DFT results

Calculations on an In atom (bonded to 5 O; 2.86 Å from the defect) at an O vacancy holding two H (charge 0; as two H on metals; the missing O was bonded to 2 In and 1 Ga; nearest metals Ga at 1.8 Å, In at 2.3 Å, Zn at 2.8 Å, In at 2.9 Å and Zn at 3.5 Å) in amorphous InGaZnO4 (cooled at 270 K/ps) with HSE06 on r2SCAN geometries (remark: such values missed their lab check, which had only other elements; a learned potential made the glass; includes a lasting rearrangement of the glass; the sign means little, as η is near 1) yield a C_Q(¹¹⁵In) of 171 MHz.